First-principles data

[r2SCAN+rVV10] (001) SnF4, top Sn atom (originally bonded to 6 F) carrying 3 tfac (the surface has 3 F fewer; tfac = trifluoroacetylacetonate), simulation cell with a 1.65 nm² cross-section parallel to the surface (remark: a state may be metastable; crowded by its periodic images): Bader partial charge on the tin atom = 2.70 e, net Bader charge of all ligands = -1.69 e, outward atomic displacement of Sn = 2.18 Å, shortest bond distance from the Sn atom to the surface = 2.15 Å, number of bonds still linking the Sn atom to the surface = 2